Computed values

According to r2SCAN, an O atom (of a hydroxyl; neighbours Ga at 1.84 Å (which has 5 O), Zn at 2.00 Å (5 O); H at 0.995 Å; 1.0 Å from the defect) at interstitial H (charge -1; as a hydroxyl; nearest metals Zn at 2.3 Å, Ga at 2.5 Å, Zn at 2.8 Å, Ga at 2.9 Å and Ga at 3.2 Å) in amorphous form of InGaZnO4 (remark: not checked against measurements; a learned potential made the glass; it may ionize in a larger cell; metals trap two of the electrons, and in HSE06 such forms are almost never as stable as charge +1; includes a lasting rearrangement of the glass; without the cell's charged background, about 0.2 eV higher per unit of positive charge; with the core hole its sign may differ) has an O 1s XPS binding energy shift (initial-state approximation) referenced to the mean of all O sites in the defect-free film of 0.49 eV and an initial-state ΔBE(O 1s) vs. the same atom without the defect of -0.26 eV.